TaRuFeAl (F-43m) by DFT (PBEsol) => enthalpy of formation -0.57 eV per atom
Ag2GeTe3 (Imm2), (100) surface, 8.9 Å film by hybrid DFT (HSE06) => CBM depth below vacuum 4.34 eV
InBi (P4/nmm), substitutional As impurity at the In site (As_In), 1/16 substitution by DFT (PBEsol) => lattice constant a 4.921 Å, lattice parameter c 4.816 Å, average distance from the dopant site to its 12 nearest neighbors 3.433 Å, relative change in volume per atom -0.467 %
ZrTiTa2Si8 (Amm2) by SCAN+rVV10 => DOS within ~0.4 eV of EF 0.389 states/eV per atom
La3Rh2AgIn3(10-10) surface (P-62m), 19.6 Å slab by r2SCAN+rVV10 => calculated electronic band gap 0.00 eV
Ca3Ir2Zn3(001) surface (Cmcm), 22.2 Å slab by DFT (r2SCAN) => mean distance to the closest neighbouring atom 2.663 Å, extent of the slab's atomic coordinates along the surface normal 21.34 Å, separation of the closest pair of atoms 2.429 Å
La2Pd3InSi4 (P-4m2), substitutional Ag impurity at the Pd site (Ag_Pd) (5-fold site), 1/12 substitution by MS-PBEl => DOS within ~0.4 eV of EF 0.319 states/eV per atom
Pt12PdIn3 (P4/mmm), substitutional Ge impurity at the In site (Ge_In) (site 1 of 2), 1/6 substitution by SCAN+rVV10 (remark: doubtful: it includes the strain energy of another functional's geometry) => ΔE_sub 0.74 eV
BaAu2GaAl(100) surface (P4/nmm), 4.6 Å slab by r2SCAN+SOC => calculated electronic band gap 0.00 eV
Mg3Hf2 (R-3m), neutral interstitial Mg (Mg_i), 35-atom cell, Mg-rich growth conditions by DFT (r2SCAN) => ΔEf 2.58 eV
In2Al2PSb3 (Cmm2) by MACE-MPA-0 (machine-learned potential) => G_VRH 22.85 GPa, modulus of elasticity (Hill average) 59.71 GPa, maximum zone-centre vibrational frequency of the computational cell 351.1 cm^-1, ν_VRH 0.307, Vickers hardness (empirical model) 3.450 GPa, longitudinal wave speed cL in a polycrystal 4.180 km/s
Ca2GeTe3 (Immm) by DFT (r2SCAN) => compression modulus 43 GPa
Mg3RuRh2Sn3 (P-62m), neutral interstitial Mg (Mg_i), vs. pure elements, 27 atoms/cell by DFT (PBEsol) => ΔEf 1.53 eV
Sc3GeTe2 (Fddd), (001) surface, 6.0 Å film by DFT (r2SCAN) => DOS within ~0.2 eV of EF 0.544 states/eV per atom
TlTe (C2/c), substitutional In impurity at the Tl site (In_Tl), 1/16 substitution by rev-vdW-DF2 (remark: doubtful: it includes the strain energy of another functional's geometry) => ΔE_sub 0.17 eV
In3GaP2Sb2 (P1), substitutional Zn impurity at the Ga site (Zn_Ga), 1/4 substitution by r2SCAN+D3(BJ)-ATM+SOC (remark: doubtful: it includes the strain energy of another functional's geometry) => ΔE_sub 0.30 eV
LaYAuSi3 (Fmmm), neutral Y vacancy, 24-atom cell by DFT (PBEsol) => DOS within ~0.4 eV of EF 0.374 states/eV per atom
orthorhombic YNiO3 perovskite(001) surface, 7.7 Å slab by r2SCAN+rVV10 (remark: doubtful: it includes the strain energy of another functional's geometry) => surface energy σ 1.78 J/m^2
Sr3Nb4O12 (Im-3), substitutional Ta impurity at the Nb site (Ta_Nb), 1/8 substitution by DFT (LDA) (remark: doubtful: it includes the strain energy of another functional's geometry) => ΔE_sub -0.98 eV
Ca2CoWO6 (P2_1/c) by DFT (PBEsol) => highest spin moment of any atom 2.518 μB
Ca3Ag2F8(001) surface (P2/m), 9.6 Å slab by hybrid DFT (HSE06) => calculated electronic band gap 4.48 eV
marcasite-type OsTe2(010) surface, 9.6 Å slab by MACE-MPA-0 (machine-learned potential) => surface energy σ 0.78 J/m^2
BaCaCu2Si2 (P-3m1), substitutional Al impurity at the Si site (Al_Si), 1/8 substitution by MS-B86bl (remark: doubtful) => DOS within ~0.4 eV of EF 0.553 states/eV per atom
PdCu2Sn4(10-11) surface (R-3m), 3.7 Å slab by DFT (r2SCAN) => mean distance to the closest neighbouring atom 2.559 Å, extent of the slab's atomic coordinates along the surface normal 2.365 Å, separation of the closest pair of atoms 2.522 Å